Calculated properties

* (10-10) anti-NiAs-type NbN surface, 5.2 Å thick film: DFT-PBE density of states within about 0.2 eV of the Fermi level 0.784 states/eV per atom